DFT results

LaAuAs (space group I41md)
functional: r2SCAN
average volume per atom: 24.1 Å3/atom

Hf3CP2 (space group Immm)
functional: MACE-MPA-0 (machine-learned potential)
average volume per atom: 15.9 Å3/atom

Sb4Se3 (space group R-3m)
functional: rVV10
average volume per atom: 29.7 Å3/atom

Sc3Cu2Al (space group P4/mmm)
functional: r²SCAN-L
average volume per atom: 17.8 Å3/atom